DFT results

| crystal | case | method | CBM depth below vacuum [eV] |
|---|---|---|---|
| hexagonal diamond Sn (10-11) | d_slab = 8.8 Å, hydrogen termination | PBEsol | 4.00 |